Calculated properties

HgCdO2 (100) [C2/m] with a V2O5 (001) [P2_1/m] overlayer was studied in r2SCAN+rVV10 with HSE06 band edges, where its valence band offset (V2O5 relative to HgCdO2) equals -1.90 eV and its conduction band offset (V2O5 relative to HgCdO2) equals -0.91 eV.
Within r2SCAN+rVV10 with HSE06 band edges, RuIn3 (001) [P4_2/mnm] with a HfO2 (001) [P4_2/nmc] overlayer is found to have a valence band offset (HfO2 relative to RuIn3) of -4.73 eV and a conduction band offset (HfO2 relative to RuIn3) of 1.01 eV.
Within r2SCAN+rVV10 with HSE06 band edges, KSmS2 (10-14) [R-3m] with a RbAu (110) [Pm-3m] overlayer (remark: 4f levels left out) is found to have a valence band offset (RbAu relative to KSmS2) of 1.64 eV and a conduction band offset (RbAu relative to KSmS2) of -1.27 eV.
Ga2Se3 (010) [Cc] with a BaS (100) [Fm-3m] overlayer was studied in r2SCAN+rVV10 with HSE06 band edges, where its valence band offset (BaS relative to Ga2Se3) equals -0.95 eV and its conduction band offset (BaS relative to Ga2Se3) equals 0.06 eV.
InGaAs2 (001) [P-4m2] [zincblende (100)] with a CuI (100) [F-43m] overlayer, coincidence cell 4 was studied in r2SCAN+rVV10 with HSE06 band edges (remark: not checked against measurements), where its valence band offset (CuI relative to InGaAs2) equals 0.03 eV and its conduction band offset (CuI relative to InGaAs2) equals 2.03 eV.
Within r2SCAN+rVV10 with HSE06 band edges, Zn2PN3 (100) [Cmc2_1] with a HfS3 (001) [P2_1/m] overlayer is found to have a valence band offset (HfS3 relative to Zn2PN3) of -1.06 eV and a conduction band offset (HfS3 relative to Zn2PN3) of -3.33 eV.
Within r2SCAN+rVV10 with HSE06 band edges, F-43m AlSb(110) on C2/c Nb2O5(100) is found to have a valence band offset (AlSb relative to Nb2O5) of 3.39 eV and a conduction band offset (AlSb relative to Nb2O5) of 0.83 eV.
Ba2ZrO4 (110) [I4/mmm] with a LiCoO2 (10-14) [R-3m] overlayer was studied in r2SCAN+rVV10 with HSE06 band edges, where its valence band offset (LiCoO2 relative to Ba2ZrO4) equals 0.36 eV and its conduction band offset (LiCoO2 relative to Ba2ZrO4) equals 0.00 eV.
Within r2SCAN+rVV10 with HSE06 band edges, CdGeAs2 (110) [I-42d] with an AgInSe2 (110) [I-42d] overlayer (remark: not checked against measurements) is found to have a valence band offset (AgInSe2 relative to CdGeAs2) of -0.51 eV and a conduction band offset (AgInSe2 relative to CdGeAs2) of -0.08 eV.
SiC2N4 (100) [Pn-3m] with an YF3 (010) [Pnma] overlayer was studied in r2SCAN+rVV10 with HSE06 band edges, where its valence band offset (YF3 relative to SiC2N4) equals -3.90 eV and its conduction band offset (YF3 relative to SiC2N4) equals 0.85 eV.
LaCuO2 (01-12) [R-3m] with an AgAlS2 (101) [I-42d] overlayer was studied in r2SCAN+rVV10 with HSE06 band edges, where its valence band offset (AgAlS2 relative to LaCuO2) equals 0.42 eV and its conduction band offset (AgAlS2 relative to LaCuO2) equals -0.20 eV.
NbBO4 (100) [I4_1/amd] with a MgGeAs2 (100) [I-42d] overlayer was studied in r2SCAN+rVV10 with HSE06 band edges, where its valence band offset (MgGeAs2 relative to NbBO4) equals 3.13 eV and its conduction band offset (MgGeAs2 relative to NbBO4) equals 0.34 eV.
I4/mcm KInTe2(211) on P63cm GdInO3(10-10) was studied in r2SCAN+rVV10 with HSE06 band edges (remark: 4f levels left out), where its valence band offset (KInTe2 relative to GdInO3) equals 1.78 eV and its conduction band offset (KInTe2 relative to GdInO3) equals -0.15 eV.
CaSnO3 (100) [Pnma] with a GaP (110) [F-43m] overlayer was studied in r2SCAN+rVV10 with HSE06 band edges, where its valence band offset (GaP relative to CaSnO3) equals 3.47 eV and its conduction band offset (GaP relative to CaSnO3) equals 1.48 eV.
Within r2SCAN+rVV10 with HSE06 band edges, Fm-3m CaS(100) on I41/amd TaBO4(110) is found to have a valence band offset (CaS relative to TaBO4) of 2.73 eV and a conduction band offset (CaS relative to TaBO4) of 0.83 eV.
Within r2SCAN+rVV10 with dielectric-dependent hybrid r2SCAN band edges, AgInS2 (110) [I-42d] with a ZnGeAs2 (110) [I-42d] overlayer (remark: not checked against measurements) is found to have a valence band offset (ZnGeAs2 relative to AgInS2) of 1.10 eV and a conduction band offset (ZnGeAs2 relative to AgInS2) of 0.32 eV.
Within r2SCAN+rVV10 with HSE06 band edges, Fm-3m BaS(100) on R-3m NaTmS2(10-14) (remark: 4f levels left out) is found to have a valence band offset (BaS relative to NaTmS2) of 0.32 eV and a conduction band offset (BaS relative to NaTmS2) of 0.22 eV.
Within r2SCAN+rVV10 with HSE06 band edges, Bi2O2Se (101) [I4/mmm] with a Tm2O2S (0001) [P-3m1] overlayer (remark: 4f levels left out) is found to have a valence band offset (Tm2O2S relative to Bi2O2Se) of -0.32 eV.
Within HSE06 hybrid DFT, InGaAs2 (112) [P-4m2] [zincblende (110)] with an AlInP2 (100) [P-4m2] [zincblende (110)] overlayer, coincidence cell 3 (remark: not checked against measurements) is found to have a valence band offset (AlInP2 relative to InGaAs2) of -0.78 eV and a conduction band offset (AlInP2 relative to InGaAs2) of 0.81 eV.
Within r2SCAN+rVV10 with HSE06 band edges, BaS (100) [Fm-3m] with a NaCl (100) [Fm-3m] overlayer is found to have a valence band offset (NaCl relative to BaS) of -2.51 eV and a conduction band offset (NaCl relative to BaS) of 1.11 eV.
Within r2SCAN+rVV10 with HSE06 band edges, AgCl (110) [Fm-3m] with a Cu2GeSe3 (010) [Cc] overlayer is found to have a valence band offset (Cu2GeSe3 relative to AgCl) of 1.51 eV and a conduction band offset (Cu2GeSe3 relative to AgCl) of -0.36 eV.
Within r2SCAN+rVV10 with HSE06 band edges, SnO2 (100) [P4_2/mnm] with a MgSb2O6 (100) [P4_2/mnm] overlayer is found to have a valence band offset (MgSb2O6 relative to SnO2) of -0.12 eV and a conduction band offset (MgSb2O6 relative to SnO2) of 0.30 eV.
CsN3 (101) [I4/mcm] with a TiS3 (001) [P2_1/m] overlayer was studied in r2SCAN+rVV10 with HSE06 band edges, where its valence band offset (TiS3 relative to CsN3) equals 0.42 eV and its conduction band offset (TiS3 relative to CsN3) equals -3.90 eV.
Within r2SCAN+rVV10 with HSE06 band edges, CuInSe2 (103) [I-42d] with a Sr3Sn2O7 (001) [Cmcm] overlayer is found to have a valence band offset (Sr3Sn2O7 relative to CuInSe2) of -2.36 eV and a conduction band offset (Sr3Sn2O7 relative to CuInSe2) of 1.03 eV.